First-principles data

At the rev-vdW-DF2 level, the CH3C(CH3)NH adsorbate on an ε-TaN(10-11) slab with N termination shows a smallest bond length between C of the adsorbate and Ta of the surface of 2.40 angstrom, a smallest bond length between H of the adsorbate and Ta of the surface of 2.16 angstrom, a smallest bond length between N of the adsorbate and Ta of the surface of 2.14 angstrom, a max. C-C bond length (adsorbate) of 1.54 angstrom and an intra-adsorbate C–N bond length of 1.47 angstrom. At the rev-vdW-DF2 level, HCHO adsorbed on Al-terminated Al3Ta(110) shows a smallest bond length between C of the adsorbate and Ta of the surface of 2.36 angstrom, a smallest bond length between C of the adsorbate and Al of the surface of 2.52 angstrom, a smallest bond length between O of the adsorbate and Al of the surface of 1.87 angstrom, an intra-adsorbate C–H bond length of 1.10 angstrom and an intra-adsorbate C–O bond length of 1.54 angstrom. According to rev-vdW-DF2, CO adsorbed on the bare (110) facet of Ta (molecular adsorption, coverage 0.81 nm⁻²) has a shortest C_ads–Ta_surf bond distance of 2.03 angstrom.